Simulation summary

crystal	space group	system	method	remark	Zr-91 spin-dipolar hyperfine constant A_dip (A∥ = A_iso + 2A_dip) [MHz]
monoclinic ZrO2	P21/c	Cl on O's site next to interstitial H, charge +1, spin 1/2, on the O site with 3 Zr at a mean 2.09 Å, about C1 symmetry, nucleus: Zr with 6 O at 2.11 to 2.27 Å and 1 Cl at 2.44 Å, with the most spin	DD-PBE0 on HSE06 geometries	hardly checked against measurements for such a metal; this charge is never the stable one; the orbital term is left out, and may be large; the isotropic part lacks core polarization	12.5
HfZrO4	Pc	Y on Hf's site next to a vacancy of O, polar orthorhombic phase, Hf and Zr in alternate (001) planes, charge 0, spin 1/2, on the O site with 2 Hf and 1 Zr at a mean 2.11 Å, about C1 symmetry, nucleus: Zr with 7 O at 2.04 to 2.28 Å, 3.54 Å from the atom with the most spin	r2SCAN on HSE06 geometries	the isotropic part lacks core polarization; in a test radical the isotropic part was over 25% off the all-electron value	-0.61